When Cl_W substitutional defect at the coincidence-site interface of tetragonal-phase WSi2(110) and N-terminated TiN(111) (substituting for W 0.8 Å from the interface plane, one solute atom per 0.71 nm², matched at 4:9 surface cells, rotated by 0.2°, TiN strained by 1.2% and 0.4%) is calculated with r2SCAN (remark: not checked against measurements; an idealized interface, with no sites tried inside the TiN; the solute relaxes over 1 Å off that site), the energy change on moving the solute from a substitutional site in bulk WSi2 to the segregation site is -4.33 eV. When WSi2 (C11b), (114)[1-10] symmetric tilt GB, Cu on Si site (one solute atom per 0.82 nm²) is calculated with r2SCAN (remark: not checked against measurements), the lowest segregation energy, referenced to a substitutional site in bulk WSi2 (negative values favour segregation) is -1.28 eV. We ran RPBE on C substituting for Si at the coincidence interface of tetragonal WSi2(110) with Si-terminated 3C-SiC(111) (one solute atom per 0.71 nm², matched at 4:9 surface cells, rotated by 0.2°, SiC strained by -1.7% and -2.5%) (remark: not checked against measurements; an idealized interface, with no sites tried inside the SiC; a lower, rearranged form isn't counted) and found that its lowest segregation energy, referenced to a substitutional site in bulk WSi2 (negative values favour segregation) is -1.41 eV. We ran r2SCAN on S substituting for Si at the coincidence interface of tetragonal WSi2(110) with Ta-terminated WC-type TaN(0001) (substituting on the most open Si site, one solute atom per 0.71 nm², matched at 4:9 surface cells, rotated by 0.2°, TaN strained by 3.1% and 2.3%) (remark: not checked against measurements; an idealized interface, with no sites tried inside the TaN) and found that its energy change on moving the solute from a substitutional site in bulk WSi2 to the segregation site is -0.61 eV.